| Formula | Symmetry | Case | Functional | Remark | Result |
|---|---|---|---|---|---|
| acidic In–P hydrolysis (cluster: In(OH)2(H2O)-PH2, model for: InP, etchant: aq. H3O⁺) | - | 3 further explicit waters, etchant at 1 mol/L, hydrolysis | LC-ωPBE-D3(BJ)/SMD//B3LYP-D4 | this method missed its lab check; the metal has fewer neighbors than in many solids, so may react far more easily than its film; the metal may hold too few waters; ωB97M-V's barriers on metals are below measured ones | effective activation Gibbs energy at 25 °C (maximum rise above the lowest preceding minimum, reactants included) 78.5 kJ/mol; decadic logarithm of the Eyring–Polanyi rate per bond in s⁻¹ at 25 °C with etchant at 1 mol dm⁻³ -1.0 |
| MoSi2 | I4/mmm | C11b structure, in shear on (110) along [1-11], other stresses relaxed | r2SCAN meta-GGA | - | smallest silicon–silicon separation at maximum stress between atoms that were neighbours at zero strain 2.52 Å; longest Si–Si bond length at peak stress (bonds as defined in the unstrained crystal) 2.98 Å; shortest interatomic distance d(Mo–Si) at the highest stress for pairs that were neighbours before straining 2.53 Å; max. Mo-Si interatomic distance at max. stress (zero-strain neighbor list) 2.93 Å |
| W_4/TiN(111)-Ti (clean surface, Ti-terminated) | - | lowest form found, unreacted with the surface | DFT (PBEsol) | the same calculation in r2SCAN+rVV10 missed its lab check; includes a change of the slab's own moment; the program warned about an electronic state; the slab's magnetism may be an artefact | energy released per atom when isolated adatoms aggregate into the cluster (positive if exothermic) 1.31 eV; energy to remove one atom from the cluster as an isolated adatom 1.94 eV |
| wurtzite GaN with Yb on 4.17% of the cation sites | - | stress-free, one quasi-random Ga46Yb2N48 cell, single domain | DFT-LDA | not checked against measurements | piezoelectric tensor component e33 0.91 C m⁻²; piezoelectric tensor component e31 -0.48 C m⁻²; piezoelectric tensor component e15 -0.33 C m⁻²; piezoelectric stress constant e31,f of a clamped thin film -0.74 C m⁻² |
| surface reaction CH2CN(CH2)CH2_ads → CH2CNCH2_ads + CH2_ads on NiSi2(111), Si termination | - | - | rev-vdW-DF2 | this method missed its lab check | intrinsic activation energy of the surface step, from the adsorbed reactant 1.65 eV |
| Ti-doped monoclinic ZrO2 (P21/c) with 9.38% of cation sites substituted | - | stress-free, one quasi-random Zr29Ti3O64 cell | r2SCAN meta-GGA | - | mean static relative permittivity at constant strain 21.8; lowest principal low-frequency permittivity at constant strain, electronic plus ionic 17.1; intermediate principal static dielectric constant at constant strain 22.7; largest principal low-frequency dielectric constant, clamped (fixed strain) 25.5 |
| N substituting for O in amorphous HfO2 sandwiched between W(110) electrodes | - | 1.1 Å from the electrode's outer plane at interface 1, at a site bonded to 1 Hf + 3 W, 8.8×10¹³ per cm² | LAK | one site in one model; not checked against measurements | formation energy at the Fermi energy of the electrode, using N2 and O2 molecules as chemical potential references 1.88 eV |
| α-Al2O3 | R-3c | Pt on Al's site | DD-RSH-CAM | spin-orbit coupling matters here, and is left out; less sure for a partly filled d or f shell; the host's gap may be too wide | (+1/0) donor level above the valence band 5.06 eV; (+1/0) donor level below the conduction band 4.92 eV; (0/−1) acceptor level above the valence band 5.67 eV; (0/−1) acceptor level below the conduction band 4.31 eV |
| bare (110) face of RuAl | - | surface Ru atom (bonded to 6 Al and 4 Ru, and to Ga of the adsorbate; level with the adsorbate-free surface's top heavy atom) beside reacted GaCl3 (split into ClGa (on Ru) and 2 × Cl (on Al and Ru)), coverage 1.00 per nm² | r2SCAN+rVV10 | other products may be lower | min. Ru-Al bond distance 2.53 Å; longest Ru–Al bond 2.61 Å; shortest Ru–Ru bond length 2.86 Å; largest bond length d(Ru–Ru) 3.13 Å; distance from surface Ru to the bonded Ga atom of the adsorbate 2.38 Å |
| reaction C2H2* → 2 CH* on Si-terminated MnP-type RhSi(011) (axes b < a < c) | - | - | rev-vdW-DF2 | not checked against measurements | reaction energy at infinite separation of the adsorbed species 1.62 eV |
| amorphous InGaZnO4 | - | O atom (neighbours Ga at 1.80 Å (which has 4 O), Ga at 1.92 Å (5 O), In at 2.05 Å (6 O); 3.41 Å from the defect) at an O vacancy (charge +2; the missing O was bonded to 2 Ga and 1 Zn; nearest metals Ga at 2.3 Å, Zn at 2.6 Å, Ga at 3.0 Å, Ga at 3.4 Å and Zn at 3.4 Å), 1 eV broadening, energy scale calibrated to ZnO's measured peak | LAK with a full core hole on r2SCAN geometries | not checked against measurements; a learned potential made the glass | O K-edge absorption cross section at the 1st of 2 peaks 1.01 Mb; cross section at the 2nd of 2 maxima in the O K-edge NEXAFS 1.05 Mb |
| C2/ε-TaN(10-11) (N-terminated surface) | - | - | RPBE//rev-vdW-DF2 | the same calculation in rev-vdW-DF2 missed its lab check | formation energy referenced to gas-phase CH4 and H2 3.04 eV |
| Rh | Fm-3m | randomly placed interstitial O atoms, 2.9 per 100 lattice sites | DFT (PBEsol) | - | typical spacing from one oxygen atom to the closest other oxygen atom 4.64 Å; typical nearest-neighbor distance from O to Rh 1.90 Å; typical spacing from one rhodium atom to the closest other rhodium atom 2.64 Å |
| copper (Cu) | No. 225 | O interstitial (O_i), most stable site, O next to 6 Cu | r2SCAN meta-GGA | - | smallest ħω of the three localized O modes in a rigid host lattice 51 meV; energy quantum of the second-highest of the three localised oxygen vibrations with the host held fixed 51 meV; ħω_max of the three O modes (fixed host) 51 meV |
| hydroxylated α-cristobalite SiO2(101) with 4.9 single silanols per nm² | - | reaction O-Si(SiCl3)Cl2* + H2O → O-Si(SiCl3)Cl(OH)* + HCl (co-reactant's ligand exchange; following O-H* + Si2Cl6 → O-Si(SiCl3)Cl2* + HCl; the grafted Si is bonded to one O of the surface; SiCl3 = trichlorosilyl), 1.63 nm² cell | transition-state theory on ωB97M-V//r2SCAN+rVV10 with a CCSD(T) cluster correction | r2SCAN+rVV10 missed its lab check on barriers | log10 k_ads→TS (k in s⁻¹) at 300 °C 7.3; log10 k_ads→TS (k in s⁻¹) at 400 °C 8.0 |
| ZrSi2 | Cmcm | 0.2 at.% excess Si | RPBE + dilute-defect thermodynamics | the same calculation in r2SCAN missed its lab check on diffusion in compounds | c-axis effective activation energy for diffusion mediated by Si vacancies at 300 °C, E_f + E_m 1.87 eV; apparent c-axis diffusion activation energy at 300 °C, Zr antisite–vacancy complex mechanism, formation plus migration 7.90 eV; effective activation energy of Si interstitial diffusion along the c axis at 300 °C (formation + migration) 3.21 eV |